First-principles data

Crystal	Symmetry	System	Method	Lowest optical phonon at the zone centre (negative if imaginary) [cm⁻¹]
TiWS2Te2	P-6m2, No. 187	+1% uniaxial deformation along [11-20]	r2SCAN+rVV10	29.58
AgHg2GaSe4	I-42m, No. 121	-	DFT-r2SCAN	18.36